Relaxed structures from a DFT study of these cases:
- solid Ti(C11H19N2)3(C4H6N3) (C11H19N2 has SMILES CC(C)(C)c1cc(C(C)(C)C)[n-]n1, C4H6N3 has SMILES Cc1n[n-]c(C)n1); molecular crystal, an ordered model of a disordered crystal
- gaseous Ti(C11H19N2)3(C4H6N3) (C11H19N2 has SMILES CC(C)(C)c1cc(C(C)(C)C)[n-]n1, C4H6N3 has SMILES Cc1n[n-]c(C)n1); an ordered model of a disordered crystal

They can include metastable forms, forms that only their symmetry keeps from distorting, and reference structures, such as a clean host or a free molecule. Many lattices were held, and may come from another functional.

The crystal (Ti(C11H19N2)3(C4H6N3)), relaxed in rev-vdW-DF2 with the lattice free:
{"group": "P2_1/c", "cell": {"a": 9.955, "b": 36.167, "c": 13.739, "beta": 128.53}, "sites": [["C", "4e", 0.0091, 0.0538, 0.7378], ["C", "4e", 0.0136, 0.237, 0.4882], ["C", "4e", 0.0266, 0.2201, 0.8505], ["C", "4e", 0.0268, 0.0089, 0.207], ["C", "4e", 0.0609, 0.127, 0.1412], ["C", "4e", 0.0616, 0.1692, 0.1281], ["C", "4e", 0.0659, 0.0477, 0.667], ["C", "4e", 0.0997, 0.1173, 0.265], ["C", "4e", 0.1041, 0.5302, 0.7492], ["C", "4e", 0.1143, 0.5469, 0.6515], ["C", "4e", 0.1169, 0.2488, 0.4441], ["C", "4e", 0.1187, 0.6122, 0.4669], ["C", "4e", 0.13, 0.7207, 0.7724], ["C", "4e", 0.1303, 0.2156, 0.3805], ["C", "4e", 0.1549, 0.6848, 0.8194], ["C", "4e", 0.174, 0.0774, 0.6921], ["C", "4e", 0.1941, 0.1105, 0.1341], ["C", "4e", 0.2026, 0.1236, 0.5725], ["C", "4e", 0.2246, 0.6456, 0.995], ["C", "4e", 0.2378, 0.0559, 0.5519], ["C", "4e", 0.2687, 0.0863, 0.6419], ["C", "4e", 0.2856, 0.5276, 0.8755], ["C", "4e", 0.2939, 0.5577, 0.1762], ["C", "4e", 0.2974, 0.239, 0.0566], ["C", "4e", 0.2987, 0.668, 0.943], ["C", "4e", 0.3254, 0.0844, 0.2078], ["C", "4e", 0.38, 0.7034, 0.6554], ["C", "4e", 0.391, 0.668, 0.3114], ["C", "4e", 0.3988, 0.5618, 0.3963], ["C", "4e", 0.4001, 0.6416, 0.9221], ["C", "4e", 0.4076, 0.0796, 0.1535], ["C", "4e", 0.4172, 0.6985, 0.0352], ["C", "4e", 0.4382, 0.689, 0.5855], ["C", "4e", 0.4397, 0.6728, 0.4375], ["C", "4e", 0.4509, 0.5537, 0.3141], ["C", "4e", 0.4624, 0.0894, 0.7507], ["C", "4e", 0.481, 0.0137, 0.1614], ["H", "4e", 0.0014, 0.2403, 0.0357], ["H", "4e", 0.0019, 0.1298, 0.2685], ["H", "4e", 0.0023, 0.2056, 0.3012], ["H", "4e", 0.014, 0.0489, 0.94], ["H", "4e", 0.0182, 0.0222, 0.2752], ["H", "4e", 0.0325, 0.0244, 0.6055], ["H", "4e", 0.0377, 0.1763, 0.0406], ["H", "4e", 0.0393, 0.682, 0.3724], ["H", "4e", 0.0643, 0.122, 0.4932], ["H", "4e", 0.0789, 0.2137, 0.5541], ["H", "4e", 0.0983, 0.0872, 0.2768], ["H", "4e", 0.1005, 0.0537, 0.471], ["H", "4e", 0.1033, 0.5078, 0.3832], ["H", "4e", 0.1069, 0.0264, 0.1957], ["H", "4e", 0.1166, 0.728, 0.0911], ["H", "4e", 0.1253, 0.5819, 0.4632], ["H", "4e", 0.1414, 0.623, 0.9315], ["H", "4e", 0.148, 0.6634, 0.0091], ["H", "4e", 0.1521, 0.6198, 0.5573], ["H", "4e", 0.1694, 0.5749, 0.6783], ["H", "4e", 0.187, 0.181, 0.2054], ["H", "4e", 0.1958, 0.5371, 0.152], ["H", "4e", 0.196, 0.5297, 0.6413], ["H", "4e", 0.1993, 0.1927, 0.4474], ["H", "4e", 0.2004, 0.2233, 0.3456], ["H", "4e", 0.2108, 0.7448, 0.8224], ["H", "4e", 0.2155, 0.6245, 0.4619], ["H", "4e", 0.2243, 0.1457, 0.636], ["H", "4e", 0.2258, 0.1281, 0.3443], ["H", "4e", 0.2357, 0.5854, 0.1563], ["H", "4e", 0.2503, 0.6932, 0.6143], ["H", "4e", 0.2714, 0.1306, 0.536], ["H", "4e", 0.2815, 0.5149, 0.9466], ["H", "4e", 0.282, 0.0287, 0.5981], ["H", "4e", 0.2909, 0.6466, 0.2579], ["H", "4e", 0.2928, 0.2146, 0.1024], ["H", "4e", 0.2968, 0.5425, 0.3727], ["H", "4e", 0.3092, 0.0624, 0.517], ["H", "4e", 0.314, 0.6204, 0.8527], ["H", "4e", 0.3276, 0.5533, 0.1143], ["H", "4e", 0.3306, 0.6333, 0.0852], ["H", "4e", 0.3373, 0.694, 0.2589], ["H", "4e", 0.3448, 0.5551, 0.9089], ["H", "4e", 0.3456, 0.7177, 0.0498], ["H", "4e", 0.3501, 0.5902, 0.3826], ["H", "4e", 0.358, 0.0708, 0.2906], ["H", "4e", 0.3597, 0.2384, 0.6251], ["H", "4e", 0.3662, 0.0102, 0.0635], ["H", "4e", 0.3692, 0.5103, 0.8668], ["H", "4e", 0.3747, 0.7338, 0.6545], ["H", "4e", 0.3771, 0.2322, 0.0288], ["H", "4e", 0.4198, 0.0058, 0.8191], ["H", "4e", 0.4462, 0.0064, 0.2211], ["H", "4e", 0.4598, 0.6566, 0.8881], ["H", "4e", 0.4674, 0.5955, 0.7855], ["H", "4e", 0.4685, 0.694, 0.7525], ["H", "4e", 0.4753, 0.7146, 0.0018], ["H", "4e", 0.4782, 0.1861, 0.3743], ["H", "4e", 0.4864, 0.5635, 0.6959], ["H", "4e", 0.4868, 0.1119, 0.8137], ["H", "4e", 0.4917, 0.0585, 0.0042], ["H", "4e", 0.498, 0.1275, 0.4901], ["H", "4e", 0.4989, 0.16, 0.1843], ["N", "4e", 0.0202, 0.664, 0.7296], ["N", "4e", 0.0806, 0.0855, 0.8005], ["N", "4e", 0.0901, 0.1857, 0.8736], ["N", "4e", 0.1812, 0.0998, 0.7741], ["N", "4e", 0.2013, 0.121, 0.0429], ["N", "4e", 0.3306, 0.1021, 0.0552], ["N", "4e", 0.3452, 0.6918, 0.4593], ["N", "4e", 0.416, 0.1592, 0.9547], ["N", "4e", 0.416, 0.1701, 0.859], ["Ti", "4e", 0.1918, 0.1344, 0.8973]]}

A free molecule (37 C, 63 H, 9 N and 1 Ti atoms), relaxed in rev-vdW-DF2:
110
pbc="F F F"
H 4.048 0.748 2.615
H -0.253 -3.902 -3.337
H -1.648 4.564 -0.971
H -1.265 -4.744 2.543
H -3.052 -4.788 2.662
H -2.09 -4.294 4.066
H -4.709 0.198 2.333
H -3.453 1.051 1.374
H -3.378 1.039 3.154
H -0.18 -1.027 3.8
H 0.733 0.157 4.778
H 0.597 -1.539 5.323
H 1.063 -2.874 2.542
H 1.826 -3.389 4.078
H 2.844 -2.999 2.663
H 3.112 -1.711 5.477
H 3.282 -0.018 4.948
H 4.147 -1.319 4.082
H 5.343 1.089 0.071
H 5.173 2.213 -1.305
H 4.341 0.633 -1.329
H 2.102 1.823 -1.742
H 1.563 3.117 -0.651
H 2.964 3.386 -1.729
H 3.024 3.77 1.376
H 4.377 4.061 0.246
H 4.591 2.964 1.633
H 3.647 -3.677 -3.564
H 2.022 -3.623 -4.289
H 2.299 -4.546 -2.785
H 4.158 -2.454 -1.416
H 2.812 -3.294 -0.592
H 2.886 -1.515 -0.584
H 2.432 -0.208 -2.741
H 2.087 -1.075 -4.259
H 3.728 -1.132 -3.554
H -2.73 -3.671 -4.124
H -3.341 -2.016 -3.87
H -4.392 -3.419 -3.53
H -3.935 -4.908 -1.504
H -2.532 -4.567 -0.449
H -2.276 -5.192 -2.1
H -3.738 -1.146 -1.456
H -3.462 -2.245 -0.081
H -4.808 -2.553 -1.21
H -0.535 1.515 -4.77
H 0.524 2.243 -3.531
H -0.207 0.641 -3.248
H -1.956 3.614 -4.753
H -0.94 4.348 -3.487
H -2.704 4.2 -3.247
H -3.754 1.878 -2.854
H -2.712 0.43 -2.899
H -3.032 1.346 -4.4
H 0.836 4.703 1.361
H -0.589 5.701 0.971
H -0.047 5.55 2.661
H -1.066 1.962 3.152
H -0.358 3.401 3.935
H 0.554 2.517 2.677
H -2.923 4.913 1.628
H -2.379 4.812 3.324
H -3.139 3.4 2.542
N -3.201 -1.959 2.843
N -1.269 -2.285 1.722
C 3.132 0.528 2.074
C -0.289 -3.076 -2.631
C -1.464 3.53 -0.694
C -2.201 -2.828 2.507
C -2.851 -0.825 2.228
C 2.122 -0.36 2.463
C 2.716 1.098 0.847
C 0.797 -2.315 -2.174
C -1.434 -2.589 -1.96
C -1.412 2.428 -1.558
C -1.198 3.035 0.607
N -1.685 -0.988 1.547
N 1.163 -0.318 1.509
N 1.529 0.562 0.533
N 0.314 -1.417 -1.287
N -1.035 -1.588 -1.166
N -1.159 1.336 -0.803
N -1.038 1.71 0.512
C -2.145 -4.243 2.967
C -3.639 0.438 2.267
C 0.705 -0.892 4.438
C 1.926 -2.721 3.207
C 3.207 -1.059 4.594
C 4.641 1.474 -0.685
C 2.452 2.642 -1.097
C 3.878 3.297 0.865
C 2.571 -3.631 -3.334
C 3.079 -2.411 -1.194
C 2.652 -1.121 -3.315
C -3.358 -3.044 -3.472
C -2.901 -4.526 -1.485
C -3.767 -2.2 -1.137
C -0.381 1.636 -3.685
C -1.814 3.702 -3.665
C -2.856 1.438 -3.316
C -0.164 5.005 1.711
C -0.449 2.858 2.981
C -2.463 4.252 2.379
C 1.996 -1.253 3.674
C 3.412 2.124 -0.017
C 2.269 -2.376 -2.504
C -2.862 -3.077 -2.014
C -1.613 2.311 -3.051
C -1.07 3.777 1.917
Ti -0.374 -0.221 0.197

A free molecule (37 C, 63 H, 9 N and 1 Ti atoms), relaxed in rev-vdW-DF2:
110
pbc="F F F"
H 4.068 0.662 2.604
H -0.315 -3.904 -3.324
H -1.586 4.599 -0.962
H -2.2 -4.229 4.077
H -1.364 -4.705 2.568
H -3.153 -4.718 2.665
H -4.718 0.294 2.289
H -3.441 1.12 1.336
H -3.381 1.119 3.116
H -0.19 -1.033 3.796
H 0.751 0.125 4.779
H 0.582 -1.572 5.312
H 2.788 -3.058 2.633
H 1.008 -2.897 2.524
H 1.77 -3.437 4.052
H 3.095 -1.795 5.454
H 3.295 -0.102 4.937
H 4.131 -1.413 4.058
H 5.363 0.997 0.063
H 5.21 2.126 -1.311
H 4.35 0.561 -1.335
H 2.135 1.793 -1.746
H 1.616 3.089 -0.647
H 3.02 3.342 -1.725
H 3.093 3.712 1.38
H 4.448 3.984 0.248
H 4.646 2.879 1.632
H 4.117 -2.519 -1.427
H 2.759 -3.344 -0.606
H 2.861 -1.566 -0.586
H 3.706 -1.18 -3.555
H 2.426 -0.238 -2.737
H 2.065 -1.092 -4.259
H 1.956 -3.638 -4.301
H 2.221 -4.573 -2.803
H 3.581 -3.723 -3.579
H -2.778 -3.721 -4.077
H -3.377 -2.054 -3.884
H -4.438 -3.435 -3.493
H -3.992 -4.852 -1.411
H -2.586 -4.481 -0.371
H -2.336 -5.169 -1.998
H -3.77 -1.092 -1.504
H -3.505 -2.144 -0.09
H -4.85 -2.481 -1.21
H -2.954 1.343 -4.411
H -2.593 0.421 -2.923
H -3.698 1.821 -2.858
H -0.466 1.621 -4.775
H -0.103 0.747 -3.261
H 0.56 2.383 -3.528
H -0.993 4.42 -3.466
H -2.748 4.195 -3.221
H -1.982 3.658 -4.736
H -0.472 5.709 0.978
H 0.06 5.544 2.67
H 0.926 4.676 1.373
H -1.047 1.981 3.155
H -0.305 3.402 3.94
H 0.587 2.497 2.683
H -2.828 4.979 1.629
H -2.291 4.861 3.327
H -3.083 3.469 2.539
N -3.255 -1.884 2.826
N -1.317 -2.253 1.728
C 3.146 0.464 2.065
C -0.339 -3.073 -2.624
C -1.413 3.561 -0.688
C -2.267 -2.773 2.506
C -2.877 -0.761 2.208
C 2.118 -0.405 2.454
C 2.737 1.049 0.842
C 0.758 -2.321 -2.177
C -1.476 -2.57 -1.951
C -1.38 2.461 -1.556
C -1.148 3.061 0.61
N -1.707 -0.949 1.542
N 1.157 -0.339 1.504
N 1.537 0.539 0.531
N 0.288 -1.412 -1.295
N -1.062 -1.567 -1.167
N -1.138 1.364 -0.804
N -1.005 1.734 0.511
C -2.241 -4.186 2.977
C -3.644 0.516 2.231
C 0.7 -0.92 4.431
C 1.879 -2.766 3.184
C 3.199 -1.138 4.576
C 4.666 1.395 -0.691
C 2.497 2.603 -1.096
C 3.937 3.227 0.865
C 3.039 -2.46 -1.202
C 2.63 -1.152 -3.315
C 2.507 -3.659 -3.347
C -3.401 -3.065 -3.449
C -2.956 -4.476 -1.408
C -3.807 -2.133 -1.147
C -2.781 1.428 -3.325
C -0.318 1.738 -3.689
C -1.84 3.74 -3.647
C -0.067 5.002 1.719
C -0.408 2.862 2.986
C -2.386 4.305 2.38
C 1.98 -1.302 3.66
C 3.449 2.064 -0.02
C 2.227 -2.404 -2.511
C -2.907 -3.048 -1.99
C -1.579 2.352 -3.049
C -1.004 3.797 1.922
Ti -0.379 -0.208 0.193
